Compound, Case, Method, Remark, Result
(W_Ga + H) near the a-SiO2/a-InGaZnO4 interface (model 2), at a depth of 2.5 Å in amorphous InGaZnO4 from interface 1, HISS, one site in one model; one charge is only metastable; the glass itself may hold the carrier; the passivant doesn't stay bonded at the defect; includes a wider rearrangement of the stack; an unsure charge correction; its depth differs with its charge; the same calculation in HSE06 missed its lab check, thermodynamic transition level ε(+4/+3) relative to the valence band maximum of amorphous InGaZnO4 3.87 eV
an O vacancy near the interface of amorphous Al2O3 on amorphous InGaZnO4, 0.7 Å into the amorphous InGaZnO4 from interface 2, TASK, one site in one model; one charge is only metastable; the glass itself may hold the carrier; a lower structure may be missing; the same calculation in HSE06 missed its lab check, thermodynamic transition level ε(+2/+1) relative to the valence band maximum of amorphous InGaZnO4 3.36 eV